DFT results

Formula, Symmetry, Functional, Elastic stiffness constant C44 [GPa], Poisson's ratio νH in the Hill approximation, Isotropic aggregate VP [km/s], Shear sound speed (polycrystalline) [km/s], Elastic Debye temperature θD [K]
Mg2HgZn3Te6, P3m1, SevenNet-l3i5 (machine-learned potential), 13.09, 0.321, 3.333, 1.712, 179.0